- VBi2Te5 (Pm): r2SCAN+rVV10 atomic volume 31.8 Å³ per atom
- CoO (cobaltous oxide) (C2/m), transition: Curie: r2SCAN+U linear response, Monte Carlo TC (linear response) 262 K
- Li4CoFeS4 (P-42m): r2SCAN meta-GGA ρ_calc 2.71 g cm⁻³, ΔE vs. competing phases 117 meV atom⁻¹, energy of cohesion 3.76 eV atom⁻¹
- Ca2LaTi2N5 (I4/mmm): r2SCAN meta-GGA atomic volume 14.5 Å³ per atom
- Fe3MnV4 (Im-3m): r2SCAN meta-GGA maximum local moment m_max 2.87 μ_B, μ0M 0.28 T, absolute DOS spin polarization at EF 39 %
- CuGa2O4 (copper(II) gallate) (Pmma): r2SCAN+U atomic volume 10.3 Å³ per atom
- Zn4P2S (P43212): HSE06 hybrid DFT computed Eg 1.99 eV
- Ga3C (C2): PET-MAD, harmonic, on a structure that the potential relaxed and DFT didn't frequency of the softest zone-centre optic mode with a machine-learning interatomic potential (negative when imaginary) -18 cm^-1, highest Γ-point phonon frequency without LO-TO splitting (machine-learning potential) 1494 cm^-1, lowest phonon frequency at cell-doubling wavevectors from a machine-learning potential (negative if imaginary) -17 cm^-1, upper limit of the phonon spectrum predicted by an ML potential 1521 cm^-1